optB88-vdW//rev-vdW-DF2 predicts that CCO(a) → CO(a) + C(a) on the rhodium (111) surface (remark: the same calculation in rev-vdW-DF2 missed its lab check) has an activation barrier from the adsorbed reactant of 0.58 eV.

harmonic transition-state theory on r2SCAN+rVV10//rev-vdW-DF2 gives the surface reaction Al(CH$_3$)$_2$Cl$_2$* + Ti(CH$_3$)Cl$_2$* → Ti(CH$_3$)$_2$Cl$_2$* + Al(CH$_3$)Cl$_2$* on the Al-terminated γ-TiAl(110) surface (remark: the same calculation in rev-vdW-DF2 missed its lab check on barriers; only an estimate, as no saddle converged; the slab's lower magnetic state isn't used) a log10 of the backward rate constant in s⁻¹ (300 °C, per site at unit coverages) of -0.1.

PBE0-D3(BJ)//ωB97X-D3(BJ) gives the gas-phase dissociative ionization e⁻ + InCl3(NCMe) → InCl2(NCMe)⁺ + Cl + 2 e⁻ (NCMe: acetonitrile) (remark: not checked against measurements) a thermochemical threshold energy at 0 K of 10.56 eV.

optB88-vdW//rev-vdW-DF2 predicts that the decomposition Pt(CH$_3$)* → Pt(CH$_2$)* + H* over Si-terminated PtSi(011), indexed with b < a < c (remark: the same calculation in rev-vdW-DF2 missed its lab check; the barrier may be too low, as DFT didn't follow the whole path) has an activation barrier from the adsorbed reactant of 0.87 eV.

DFT-HSE06 predicts that N on O's site next to interstitial H in alpha-quartz SiO2 [P3221] (charge +1, spin 1/2, about C1 symmetry, nucleus: O with 2 Si at 1.58 to 1.63 Å, 2.7 Å from the atom with the most spin) has a principal ¹⁷O hyperfine value (smallest in size) of 4.49 MHz, a principal ¹⁷O hyperfine value (middle in size) of 4.63 MHz, a principal ¹⁷O hyperfine value (largest in size) of -14.3 MHz and a core-polarization part of the isotropic ¹⁷O hyperfine coupling of 5.02 MHz.

ωB97M-V//ωB97X-D3(BJ) gives Ru(CO)$_2$(OH$_2$)⁺ formation via neutral loss of CO from Ru(CO)$_3$(OH$_2$)⁺ in the gas phase (remark: not checked against measurements; far from the other functionals) a dissociation energy at 0 K of 1.44 eV.

PBE0-D3(BJ)/SMD//B3LYP-D4 with 12 explicit outer waters gives the displacement of 2 H$_2$O from aqueous [Ga(H$_2$O)$_6$]³⁺ by one C$_6$H$_5$O$_3$⁻ anion to form [Ga(C$_6$H$_5$O$_3$)(H$_2$O)$_4$]²⁺ (ligand, in any protonation state: maltolate) (remark: the same calculation in ωB97M-V/SMD missed its lab check; the method's mean absolute error on like measurements is 2.2 log units) a log10 of the binding constant at 25 °C of 14.9.

transition-state theory on optB88-vdW//r2SCAN+rVV10 (no better than guessing on published processes) predicts that the initial uptake of MoO2Cl2 after the inhibitor butanal (100 Pa; a layer with a one-molecule gap in each cell wherever it stays) on Mo(110) (clean) vs. a-TiO$_2$ (4.1 OH nm⁻²) (precursor at 10 Pa) (remark: r2SCAN+rVV10 missed its lab check on sticking probabilities; first steps on ideal surfaces, not a film's selectivity; one patch of a glass that a learned potential made; this approach missed its lab check on selectivity; uptake on Mo(110) is rough; uptake on TiO2 is rough) has a log10 of the uptake rate on Mo(110) over that on TiO2 (250 °C) of 0.0, a log10 of the uptake rate on Mo(110) over that on TiO2 (400 °C) of 0.0 and a log10 of the uptake rate on Mo(110) over that on TiO2 (550 °C) of -0.1.

ωB97M-V/SMD//B3LYP-D4 with no outer waters gives the TeO$_2$(OH)$_2$²⁻ ion in water solution (seesaw, singlet) a Wiberg bond order from Te to oxo of 0.95, a lowest Wiberg bond order from Te to hydroxide of 0.41 and a highest Wiberg bond order from Te to hydroxide of 0.42.

CCSD(T)//ωB97X-D3(BJ) gives gaseous Bi(NH2)3 (name: triamidobismuth) (remark: not checked against measurements) a vertical ionization energy of 8.49 eV and an adiabatic ionization energy of 8.19 eV.

DFT-r2SCAN predicts that Al (aluminum) [Fm-3m, cubic] (in tension along [110], other stresses relaxed) (remark: this method missed its lab check) has an ideal tensile strength (first peak of the true stress) of 6.28 GPa and a ratio of the ideal strength to the Young's modulus of 0.054.

CCSD(T)//ωB97X-D3(BJ) predicts that gas-phase negative ion formation via e⁻ + ZnBrI → ZnI⁻ + Br (remark: not checked against measurements) has a thermochemical threshold energy at 0 K of 1.54 eV.

ωB97M-V//ωB97X-D3(BJ) gives the gas-phase dissociation HfCpF⁻ → HfF + Cp⁻ (remark: not checked against measurements) a dissociation energy at 0 K of 3.01 eV.

r2SCAN+rVV10 predicts that a 2-atom Ti cluster on Mo(110) (lowest form found, unreacted with the surface) (remark: this method missed its lab check) has a binding energy per atom against isolated adatoms (positive if bound) of 0.07 eV, an energy to detach one atom as an isolated adatom of 0.13 eV, an energy per atom relative to the bulk metal of -0.03 eV and a binding energy per atom against free atoms (positive if bound) of 4.91 eV.

ωB97M-V//ωB97X-D3(BJ) gives the gas-phase reaction between ZnCl$_2$ and SiF$_2$ yielding the insertion product Zn(SiClF$_2$)Cl a reaction enthalpy at 298 K of -129.0 kJ/mol, a Gibbs energy of reaction at 100 °C and 1 bar of -74.5 kJ/mol, a Gibbs energy of reaction at 200 °C and 1 bar of -59.6 kJ/mol, a Gibbs energy of reaction at 300 °C and 1 bar of -44.7 kJ/mol and a Gibbs energy of reaction at 400 °C and 1 bar of -29.9 kJ/mol.

PBE0-D4//rev-vdW-DF2 predicts that solid Hf(C16H34N2O2)(OiPr)2 (C16H34N2O2 has SMILES CN(CCN(C)CC([O-])C(C)(C)C)CC([O-])C(C)(C)C) (molecular crystal, space group P-1, 2 formula units per primitive cell, hypothetical packing copied from the Ti analogue) (remark: the same calculation in rev-vdW-DF2 missed its lab check on differences between like compounds) has a static sublimation energy (no vibrations) of 113.0 kJ/mol, a sublimation enthalpy at 298 K (estimated as the static energy minus 2RT) of 108.0 kJ/mol and a D4 dispersion part of the static sublimation energy of 134.1 kJ/mol.